Calculated properties

intermetallic Y3AgIn5 [P-62m, #189]; r2SCAN meta-GGA; In 5p electron count per atom (filled states): 2.3; band center ε_5p − E_F of occupied In states: -2.86 eV
uranium oxytelluride (UOTe) [P4/nmm, #129]; r2SCAN meta-GGA; Te 5s electron count per atom (filled states): 1.7; band center ε_5s − E_F of occupied Te states: -10.70 eV; Te 5p electron count per atom (filled states): 4.2; band center ε_5p − E_F of occupied Te states: -2.22 eV
YNpO4(OH)2 [P-1]; r2SCAN meta-GGA; O 2p electron count per atom (filled states): 4.6; occupied O 2p band center relative to the valence band maximum: -2.34 eV; H 1s electron count per atom (filled states): 0.3; occupied H 1s band center relative to the valence band maximum: -5.32 eV
intermetallic La3Pt3Ga [C2/m, #12]; r2SCAN meta-GGA; Ga 4s electron count per atom (filled states): 1.2; band center ε_4s − E_F of occupied Ga states: -6.53 eV; Ga 4p electron count per atom (filled states): 2.0; band center ε_4p − E_F of occupied Ga states: -2.99 eV
Li2In(HPO4)(PO4) [P21]; r2SCAN meta-GGA; In 5s electron count per atom (filled states): 0.5; occupied In 5s band center relative to the valence band maximum: -6.25 eV; In 5p electron count per atom (filled states): 0.8; occupied In 5p band center relative to the valence band maximum: -4.66 eV; H 1s electron count per atom (filled states): 0.4; occupied H 1s band center relative to the valence band maximum: -7.79 eV
C10H12N2O10Zn2 [P2_1/c, #14]; r2SCAN+rVV10; C 2p electron count per atom (filled states): 2.4; occupied C 2p band center relative to the valence band maximum: -5.32 eV; O 2p electron count per atom (filled states): 4.8; occupied O 2p band center relative to the valence band maximum: -3.47 eV
Sc2AuGe (scandium gold germanide) [P2_1/m, #11]; r2SCAN meta-GGA; Sc 3d electron count per atom (filled states): 1.8; band center ε_3d − E_F of occupied Sc states: -2.19 eV; Au 5d electron count per atom (filled states): 9.5; band center ε_5d − E_F of occupied Au states: -5.53 eV; Ge 4s electron count per atom (filled states): 1.5; band center ε_4s − E_F of occupied Ge states: -8.82 eV
intermetallic VCrMnAl [F-43m, #216]; r2SCAN meta-GGA; V 3d electron count per atom (filled states): 3.9; band center ε_3d − E_F of occupied V states: -2.13 eV; Cr 3d electron count per atom (filled states): 5.2; band center ε_3d − E_F of occupied Cr states: -2.18 eV; Mn 3d electron count per atom (filled states): 5.8; band center ε_3d − E_F of occupied Mn states: -2.61 eV
intermetallic La8CoZn2 [C2/m, #12]; r2SCAN meta-GGA; Zn 3d electron count per atom (filled states): 9.9; band center ε_3d − E_F of occupied Zn states: -7.07 eV
intermetallic Au2Al2Bi [I4/mmm, #139]; r2SCAN meta-GGA; Bi 6p electron count per atom (filled states): 3.1; band center ε_6p − E_F of occupied Bi states: -3.01 eV
LaGeSi [Imma, #74]; r2SCAN meta-GGA; Ge 4p electron count per atom (filled states): 2.7; band center ε_4p − E_F of occupied Ge states: -3.50 eV; Si 3p electron count per atom (filled states): 2.8; band center ε_3p − E_F of occupied Si states: -3.79 eV
La2Ge (lanthanum germanide) [P-62m, #189]; r2SCAN meta-GGA; Ge 4p electron count per atom (filled states): 3.0; band center ε_4p − E_F of occupied Ge states: -1.70 eV
Sr2NiPt4Ge3 (strontium nickel platinum germanide) [P-4m2, #115]; r2SCAN meta-GGA; Ge 4p electron count per atom (filled states): 3.0; band center ε_4p − E_F of occupied Ge states: -3.79 eV
intermetallic Ba4Cu3Zn [Pmm2, #25]; r2SCAN meta-GGA; Ba 5p electron count per atom (filled states): 6.0; band center ε_5p − E_F of occupied Ba states: -14.38 eV; Cu 3d electron count per atom (filled states): 9.9; band center ε_3d − E_F of occupied Cu states: -2.94 eV; Zn 3d electron count per atom (filled states): 10; band center ε_3d − E_F of occupied Zn states: -7.43 eV
CrMn6GaN2 (chromium manganese gallium nitride) [P4/mmm, #123]; r2SCAN meta-GGA; Ga 4p electron count per atom (filled states): 2.9; band center ε_4p − E_F of occupied Ga states: -3.22 eV; N 2p electron count per atom (filled states): 4.4; band center ε_2p − E_F of occupied N states: -6.33 eV
MnAs3O9 [C222_1, #20]; r2SCAN+U; Mn 3d electron count per atom (filled states): 4.8; occupied Mn 3d band center relative to the valence band maximum: -3.54 eV; As 4s electron count per atom (filled states): 0.5; occupied As 4s band center relative to the valence band maximum: -9.46 eV; As 4p electron count per atom (filled states): 1.2; occupied As 4p band center relative to the valence band maximum: -5.51 eV
ScPtB4 [Pbam]; r2SCAN meta-GGA; Sc 3d electron count per atom (filled states): 1.8; band center ε_3d − E_F of occupied Sc states: -3.64 eV; Pt 5d electron count per atom (filled states): 8.5; band center ε_5d − E_F of occupied Pt states: -5.35 eV; B 2p electron count per atom (filled states): 2.6; band center ε_2p − E_F of occupied B states: -5.44 eV
intermetallic Mg2Pt9Zn [P4/mmm, #123]; r2SCAN meta-GGA; Pt 5d electron count per atom (filled states): 9.1; band center ε_5d − E_F of occupied Pt states: -3.34 eV; Zn 3d electron count per atom (filled states): 10; band center ε_3d − E_F of occupied Zn states: -7.15 eV
BaCu6P2 [P4/mmm]; r2SCAN meta-GGA; Ba 5p electron count per atom (filled states): 6.0; band center ε_5p − E_F of occupied Ba states: -13.77 eV; Cu 3d electron count per atom (filled states): 9.8; band center ε_3d − E_F of occupied Cu states: -3.08 eV; P 3p electron count per atom (filled states): 4.4; band center ε_3p − E_F of occupied P states: -3.56 eV
BaI3 (barium iodide) [P-1, #2]; r2SCAN+rVV10; Ba 5p electron count per atom (filled states): 6.0; occupied Ba 5p band center relative to the valence band maximum: -12.47 eV; I 5p electron count per atom (filled states): 5.5; occupied I 5p band center relative to the valence band maximum: -1.45 eV
RbV2O6H [C2/c]; r2SCAN meta-GGA; Rb 4p electron count per atom (filled states): 6.0; occupied Rb 4p band center relative to the valence band maximum: -8.13 eV; V 3d electron count per atom (filled states): 2.9; occupied V 3d band center relative to the valence band maximum: -2.74 eV; O 2p electron count per atom (filled states): 4.8; occupied O 2p band center relative to the valence band maximum: -1.76 eV
intermetallic Y2NiRuZn [Imm2, #44]; r2SCAN meta-GGA; Zn 3d electron count per atom (filled states): 9.9; band center ε_3d − E_F of occupied Zn states: -7.19 eV
potassium nitrate (KNO3) [R3m, #160]; r2SCAN meta-GGA; K 3p electron count per atom (filled states): 6.0; occupied K 3p band center relative to the valence band maximum: -11.40 eV; N 2p electron count per atom (filled states): 1.8; occupied N 2p band center relative to the valence band maximum: -7.76 eV; O 2p electron count per atom (filled states): 4.5; occupied O 2p band center relative to the valence band maximum: -3.08 eV
K3LiMg2Cl8 (potassium lithium magnesium chloride) [P-3m1, #164]; r2SCAN+rVV10; K 3p electron count per atom (filled states): 6.0; occupied K 3p band center relative to the valence band maximum: -11.44 eV; Cl 3p electron count per atom (filled states): 5.8; occupied Cl 3p band center relative to the valence band maximum: -1.11 eV